{"formula": "AgInS2O8", "sg": "C2/m", "xc": "optB86b-vdW", "calculated minimum direct energy gap [eV]": 2.801}